DFT results

When cubic Laves phase Zn2Hf is calculated with vdW-DF-C09, the bulk modulus is 131 GPa. We ran DFT (LDA) on NbW2MoS8 (P3m1) (+2% biaxial strain in the (0001) plane, other dimensions held) (remark: doubtful) and found that its average DOS within approximately ±0.4 eV of the Fermi level is 0.190 states/eV per atom. We ran PET-OMat-S (machine-learned potential) on ZrTi2N3 (P-3m1) (at 7.5 GPa) and found that its lowest zone-centre optic mode frequency (negative when imaginary) is 155.5 cm^-1. When Ti2CaBaO6 (#38) (-1.5% (001) biaxial strain) is calculated with DFT (LDA), the calculated direct band gap is 2.361 eV.